First-principles data

formula, space group, functional, remark, result
Mn2 O7 Sc2 (110) surface, No. 227, r2SCAN meta-GGA, may be polar, surface energy 1.66 J m⁻²
ullmannite-type PdSbS, -, r2SCAN+rVV10, -, net magnetization 0.00 μB/atom